Simulation summary

orthorhombic Sr$_{2}$OCl$_{2}$ in Cmmm, at 3 GPa by GLLB-SC (remark: doubtful) => hole eff. mass (directional harmonic avg.) 2.700 m_0
orthorhombic SnGeSi$_{2}$O$_{8}$ in Pmmm, (001) in-plane biaxial strain of +3%, no out-of-plane cell relaxation by PBEsol => hole eff. mass (directional harmonic avg.) 1.491 m_0, E$_{strain}$ 33.88 meV per atom, average in-plane stress (tensile positive) 18.43 GPa
monoclinic Zn$_{3}$Mg$_{2}$O$_{5}$ in Cm, (001)-plane biaxial strain: -1.5% by r2SCAN (remark: doubtful) => hole eff. mass (directional harmonic avg.) 0.845 m_0
W2S3Se in P3m1, +3% uniaxial strain along [11-20] by GFN1-xTB (tight binding) => hole eff. mass (directional harmonic avg.) 0.665 m_0, E$_{strain}$ 8.590 meV per atom, uniaxial tensile stress (negative in compression) 5.064 GPa
monoclinic Zn$_{2}$CdMgO$_{4}$ in Pm, uniaxial ε_[001] = +2%, ε$_{⊥}$ = 0 by PBE+D3 => hole eff. mass (directional harmonic avg.) 0.521 m_0
monoclinic Al$_{4}$P$_{3}$As in Cm by RPBE => hole eff. mass (directional harmonic avg.) 0.309 m_0
trigonal AlYO$_{3}$ in P3m1 by r2SCAN => hole eff. mass (directional harmonic avg.) 1.334 m_0
Bi2ZrWO8 in C2, +2.4% biaxial strain in the (010) plane, other dimensions held by PBEsol => hole eff. mass (directional harmonic avg.) 0.807 m_0, E$_{strain}$ 14.61 meV per atom, average in-plane stress (tensile positive) 7.358 GPa
cubic PbCdCs$_{2}$Br$_{6}$ in Fm-3m, (001)-plane biaxial strain: -1% by PBE+D3(BJ) => hole eff. mass (directional harmonic avg.) 0.529 m_0, E$_{strain}$ 1.326 meV per atom, average in-plane stress (tensile positive) -0.577 GPa
rhombohedral Al$_{2}$GaInO$_{6}$ in R3, uniaxial ε_[11-20] = +3%, ε$_{⊥}$ = 0 by PBE (remark: doubtful) => hole eff. mass (directional harmonic avg.) 1.701 m_0
24R-SiC in R3m by vdW-DF => hole eff. mass (directional harmonic avg.) 0.651 m_0 [lab value: SiC (phase not stated): hole mass = 1 m_e (mean value)]
rhombohedral BiNa$_{2}$SbO$_{6}$ in R3, (0001)-plane biaxial strain: +0.5% by PBE (remark: doubtful) => hole eff. mass (directional harmonic avg.) 6.050 m_0
orthorhombic Zr$_{2}$MgO$_{5}$ in Cmcm by PBE (remark: doubtful) => hole eff. mass (directional harmonic avg.) 1.201 m_0
ilmenite-type NiMnO$_{3}$, uniaxial ε_[1-100] = +4.5%, ε$_{⊥}$ = 0 by PBE (remark: not the ground state) => hole eff. mass (directional harmonic avg.) 1.787 m_0, max. atomic spin moment m$_{s}$ 2.946 μ_B, E$_{strain}$ 17.76 meV per atom, uniaxial tensile stress (negative in compression) 13.02 GPa [lab value: unstrained NiMnO3 (R-3): ordered moment = 2.2 μB (for Mn, neutron diffraction)]
orthorhombic Al$_{2}$GaAs$_{3}$ in Imm2, (001)-plane biaxial strain: +1% by rev-vdW-DF2 => hole eff. mass (directional harmonic avg.) 0.176 m_0
Pt$_{2}$SnS$_{2}$Te$_{3}$Se, two-dimensional structure, +2.4% uniaxial strain along the shortest lattice vector by vdW-DF-cx (remark: doubtful) => hole eff. mass (directional harmonic avg.) 0.878 m_0
GeSb$_{2}$Se$_{2}$Te$_{2}$, two-dimensional structure, in-plane uniaxial ε = -2%, ⊥ shortest lattice translation by r2SCAN => hole eff. mass (directional harmonic avg.) 0.439 m_0
In2GaAlS6 in R3 by PBE+D3 => hole eff. mass (directional harmonic avg.) 0.695 m_0
α-Si$_{3}$N$_{4}$ in P31c, (11-20)-plane biaxial strain: +3% by GFN1-xTB (tight binding) => hole eff. mass (directional harmonic avg.) 3.318 m_0, E$_{strain}$ 21.87 meV per atom, average in-plane stress (tensile positive) 9.966 GPa
tetragonal HfZrO$_{4}$ in P4/mmm, lattice parameters set to ZrTiO$_{4}$ values by PBE => hole eff. mass (directional harmonic avg.) 0.704 m_0
rhombohedral Ge$_{3}$Si$_{3}$N$_{8}$ in R-3m by PBE+D3(BJ) => hole eff. mass (directional harmonic avg.) 0.797 m_0
tetragonal GaInPAs in P-4m2, (001)-plane biaxial strain: +1.5% by PBE+SOC => hole eff. mass (directional harmonic avg.) 0.077 m_0
AsBiSe2Te in R3m by optB88-vdW => hole eff. mass (directional harmonic avg.) 0.297 m_0
GeMoN2F4 in Amm2 by AM05 (remark: doubtful) => hole eff. mass (directional harmonic avg.) 3.136 m_0
rhombohedral AuNaBr$_{2}$ in R-3m, at 1 GPa by PBEsol (remark: doubtful) => hole eff. mass (directional harmonic avg.) 0.876 m_0
orthorhombic AlInZnO$_{4}$ in Imma, [100]–[001] shear strain: +1.12% by r2SCAN (remark: doubtful) => hole eff. mass (directional harmonic avg.) 1.552 m_0
tetragonal Ga$_{2}$CdO$_{4}$ in I-4, at 4 GPa by PBE => hole eff. mass (directional harmonic avg.) 0.767 m_0
GeSi7 in R3m, -2.25% biaxial strain in the (0001) plane, other dimensions held by GFN1-xTB (tight binding) => hole eff. mass (directional harmonic avg.) 0.291 m_0, E$_{strain}$ 15.47 meV per atom, average in-plane stress (tensile positive) -5.263 GPa
rhombohedral TaLi$_{2}$AsO$_{6}$ in R3, (0001)-plane biaxial strain: +2.4% by GLLB-SC => hole eff. mass (directional harmonic avg.) 3.644 m_0
rhombohedral PbSiC$_{2}$ in R3m, (0001)-plane biaxial strain: -2% by PBE => hole eff. mass (directional harmonic avg.) 0.243 m_0, E$_{strain}$ 12.18 meV per atom, average in-plane stress (tensile positive) -6.945 GPa
rhombohedral Sc$_{3}$In$_{2}$N$_{5}$ in R-3m by PBEsol => hole eff. mass (directional harmonic avg.) 0.401 m_0
tetragonal SnHf$_{3}$O$_{8}$ in P-4m2, at 2 GPa by r2SCAN (remark: doubtful) => hole eff. mass (directional harmonic avg.) 1.693 m_0